DFT results

Calculations on the orthorhombic SnAg6Au5(001) surface in Immm (18.4 Å thin film) with DFT-r2SCAN yield a surface energy of 1.06 J/m2.
Calculations on chalcopyrite CuBSe2 with DFT-HSE06 yield a lattice constant a of 5.324 Å, a lattice constant c of 9.579 Å, a density of 5.682 g/cm³, a mean distance to the nearest neighbour of 2.161 Å and a shortest distance between two atoms of 2.079 Å.
Calculations on the monoclinic Cu5Mg(100) surface in C2/m (7.8 Å thin film) with r²SCAN+D3(BJ)-ATM yield a work function of 4.50 eV.
With rSCAN, we obtain for the monoclinic ordered In0.5GaAl0.5Se3(110) surface in C2/c (8.4 Å thin film) an electron affinity of 4.40 eV.
Calculations on the (100) surface of BaSrMgAs2 in Cmc21 (4.5 Å film) with HLE16 yield an electron affinity of 1.55 eV.
With DFT-PBEsol, we obtain for a neutral titanium-site vacancy in tetragonal Al5RuTi in P4/mmm (28 atoms/cell) a density of states within about 0.4 eV of the Fermi level of 0.395 states/eV per atom.
With DFT-r2SCAN, we obtain for a cerium-for-actinium substitution in rhombohedral IrAcH6 in R-3m (1 of 4 replaced) a net spin moment of the cell of 1 μB and a largest spin moment on one atom of 0.989 μB.
Calculations on the rhombohedral In8AuPd6(11-20) surface in R-3 (7.8 Å thin film) with PET-OMat-S (machine-learned potential) yield a surface energy of 0.90 J/m2.
With DFT-r2SCAN, we obtain for a neutral chromium-site vacancy in tetragonal CrTiN in P4/nmm (24-atom cell, μi = μi(pure element)) (remark: doubtful) a formation energy of 1.26 eV.
With HSE12s, we obtain for the (11-20) surface of TaCoNiSi3 in R3m (7.7 Å film) (remark: doubtful: it includes the strain energy of another functional's geometry) a surface energy of 2.16 J/m2.
With HISS, we obtain for the monoclinic In5Pt(100) surface in P21/m (12.5 Å thin film) a work function of 4.25 eV.
In the lab, ZrO2 (phase not stated) shows a band gap of 5.8 eV (gate oxide). Calculations on Sn substituting for Zr in ZrO2 in Pca21 (1 in 8) with DD-r²SCANH yield a calculated widest gap near the Fermi level of 6.176 eV and a calculated gap between filled and empty levels of 6.176 eV.
With DFT-r2SCAN, we obtain for rhombohedral SnSi5C6 in R3 a formation energy of -0.12 eV/atom.
With DFT-r2SCAN, we obtain for Bi2O2Te in I4/mmm a density of states within about 0.4 eV of the Fermi level of 0.045 states/eV per atom.
With PET-MAD-S 1.6 (machine-learned potential), we obtain for orthorhombic Sc5Zr3Mg6 in Amm2 a formation energy of -0.02 eV/atom.
Calculations on the hexagonal Mo2CrCN2(11-20) surface in P-6m2 (5.6 Å thin film) with DFT-HSE06 yield a density of states within about 0.2 eV of the Fermi level of 0.317 states/eV per atom.
With BEEF-vdW, we obtain for La4Cu4AsP3 in Imm2 (remark: doubtful: it includes the strain energy of another functional's geometry) a formation energy of -0.97 eV/atom.
Calculations on a neutral silver self-interstitial in tetragonal AgY4 in I4/m (25 atoms/cell) with MS0 yield a density of states within about 0.4 eV of the Fermi level of 1.266 states/eV per atom.
Calculations on a silver-for-magnesium substitution in tetragonal Mg4KSb3 in P4/mmm (1 of 16 replaced) with DFT-HSE06 (remark: doubtful) yield a net spin moment of the cell of 1 μB.
Calculations on a boron-for-nitrogen substitution in hexagonal ZnZr2N in P63/mmc (x_B = 25%) with DFT-HSE06 yield a density of states within about 0.4 eV of the Fermi level of 0.426 states/eV per atom.
With DFT-PBEsol, we obtain for the (110) surface of FePt4Zn in P4/mmm (7.7 Å film) a surface energy of 2.25 J/m2.
Calculations on TaRh3 in P63/mmc with DFT-HSE06 yield a density of states within about 0.4 eV of the Fermi level of 0.384 states/eV per atom.
With DFT-PBEsol, we obtain for Ti4GaS8 in F-43m a density of states within about 0.4 eV of the Fermi level of 0.608 states/eV per atom.
Calculations on the orthorhombic Mo6W5V(001) surface in Immm (13.3 Å thin film) with DFT-PBEsol yield a surface energy of 3.31 J/m2.